Hf2GaZn3 (space group R-3m) by MS2 -> N(E) within ~0.2 eV of E_F 0.801 states/eV per atom